Crystal & Space group & Theory & Result \\
\hline
L12 TiPd$_{3}$ & - & GGA-PBEsol & stiffness matrix element C44 127.3 GPa; Poisson's ratio (Hill) 0.292; longitudinal acoustic velocity (polycrystalline average) 5.697 km/s; polycrystalline shear wave velocity 3.086 km/s; θ$_{D}$^el 421.0 K \\
PbSiGe2 & R3m & PET-OMAD-S (machine-learned potential) & stiffness matrix element C44 18.67 GPa \\
trigonal ScLuAl$_{2}$O$_{6}$ & P-3m1 & SevenNet-l3i5 (machine-learned potential) & stiffness matrix element C44 132.8 GPa \\
trigonal Hg$_{8}$S$_{4}$Te$_{3}$Se & P3m1 & PET-OMat-S (machine-learned potential) & stiffness matrix element C44 10.89 GPa \\